Simulation summary

We ran r2SCAN+rVV10 on a sheet of Bi2InSbTe6 [Pm] (1L nanosheet) (remark: doubtful) and found that its electron affinity (EA) is 4.8 eV.
We ran DFT (r2SCAN) on Hf-site Zr (Zr_{Hf}) (site 1 of 2) in Hf2Ti2NbN5 [R3m] (Zr doping level: 25%) and found that its average DOS within approximately ±0.4 eV of the Fermi level is 0.370 states/eV per atom.
We ran DFT (LDA) on ordered W0.5Mo0.5Te2 [P-6m2] and found that its E_f is -0.2 eV per atom.
We ran DFT (LDA) on Se-site As (As_{Se}) (site 2 of 3) in ordered PdSe1.5S0.5 [Pc] (As doping level: 16.7%) and found that its average DOS within approximately ±0.4 eV of the Fermi level is 0.525 states/eV per atom.
When a sheet of Sn4S3Se5 [Pm] (2 layers) is calculated with rev-vdW-DF2 (remark: doubtful), the ionization energy is 6.1 eV.
When RuGe2 [Fm-3m] is calculated with DFT-PBEsol, the mean atomic volume is 17 Å³/atom.
When LiCu2Sn(10-10) surface [P63/mmc] (10.9 Å slab) is calculated with DFT (LDA), the average nearest-neighbor distance is 2.442 angstrom, the film thickness t from the outermost nuclear positions is 9.799 angstrom and the minimum distance between any two atoms is 2.351 angstrom.
We ran DFT (r2SCAN) on AlB2-type NbB2 (+1.2% biaxial strain in the (0001) plane) and found that its average DOS within approximately ±0.4 eV of the Fermi level is 0.318 states/eV per atom.
We ran DFT (r2SCAN) on Ca2CrWO8 [I-4m2] and found that its E_f is -2.7 eV per atom.
In the lab, ZnSe (F-43m) shows a band gap of 2.7 eV (bulk). We ran rev-vdW-DF2 on zinc-blende ZnSe [F-43m] and found that its theoretical energy gap is 1.0 eV.
We ran DFT-PBE on a (11-20) film of PdAu (~7 Å slab cut parallel to {110} of the cubic parent structure, with Ni occupying the outermost Pd sites) and found that its average nearest-neighbor distance is 2.652 angstrom, its thickness between the outermost atoms is 5.685 angstrom and its nearest-neighbour distance from a substitution site to the rest of the slab is 2.496 angstrom.
When the (100) surface of InGa2PAs2 [Imm2] (6.1 Å film) is calculated with PET-OMAD-S (machine-learned potential), the surface formation energy is 0.7 J/m^2.
When Al2B3As5 [Cm] is calculated with DFT-PBEsol, the E_f is 0.0 eV per atom.
When a sheet of PbBrI [P3m1] (3 layers) is calculated with rev-vdW-DF2, the average nearest-neighbor distance is 3.123 angstrom, the thickness between the outermost atoms is 16.98 angstrom and the mean layer spacing is 6.694 angstrom.
In experiments on Co (Fm-3m), a = 3.552 Å (α, fcc, phase stable above 400 C) and the density is 8.8 g/cm³ (fcc, 298 K). When face-centered cubic Co is calculated with DFT-PBE, the cell parameter a is 3.516 angstrom, the theoretical density is 9.006 g/cm³, the average nearest-neighbor distance is 2.486 angstrom and the average distance between Co and its 12 nearest neighbours is 2.486 angstrom.
When Mg2ZnO3 [Immm] is calculated with PW91, the mean atomic volume is 10 Å³/atom.